DFT results

[HSE06] CaSnSe2Te, sheet, on the lattice of PbSnSe2Te (remark: doubtful: this k-mesh is coarse for a metal): work function = 5.4 eV
[LDA] Bi4 Ge1 Te7 (space group P-3m1), P = 6 GPa: volume = 29 Å³/atom